Simulation summary

Formula & Symmetry & Case & Functional & Result \\
\hline
Ni$_{2}$Se$_{3}$S & - & ultrathin sheet & DFT (r2SCAN) & electron affinity (EA) 5.1 eV \\
V11Ir & Immm & (001) surface, 18.7 Å film & hybrid DFT (HSE06) & density of states within about 0.2 eV of the Fermi energy 0.824 states/eV per atom \\